DFT results

Compound	Case	Functional	Remark	Uncorrected ΔE_red (stoichiometric → reduced interface, vs. O2 at 0 K) [eV per O removed]
a shorted capacitor of polar (Pca21) Hf0.5Zr0.5O2 (001) between Mo(110) electrodes	8 cation planes thick, ordered alloy, bcc Mo strained to fit the film, abrupt single-domain model, polarization counted from cubic fluorite, with 1/6 O removed for each outermost cation at its top interface, polarized toward the top interface	RPBE on r²SCAN+rVV10 geometries	not checked against measurements; includes any change in the interface's reconstruction	3.54